Computed values

α-Al2O3, complex formed by a C-on-O substitution and a Ge-on-Al substitution (CO–GeAl), charge +1, spin 1, about C1 symmetry, nucleus: Al with 5 O at 1.82 to 2.04 Å and 1 C at 2.11 Å, 2.11 Å from the atom with the most spin by DD-PBE0 on HSE06 geometries (remark: the isotropic part lacks core polarization) → isotropic ²⁷Al hyperfine coupling a 16.1 MHz, axial ²⁷Al hyperfine coupling b (A∥ = a + 2b) 4.36 MHz
wurtzite AlN (space group P63mc), Sc on Al's site next to interstitial N, charge 0, spin 1/2, about Cs symmetry, nucleus: Al with 4 N at 1.87 to 1.90 Å, 4.49 Å from the atom with the most spin, mean of 2 alike by PBEsol on HSE06 geometries (remark: the isotropic part lacks core polarization) → isotropic ²⁷Al hyperfine coupling a 16.0 MHz, axial ²⁷Al hyperfine coupling b (A∥ = a + 2b) 1.62 MHz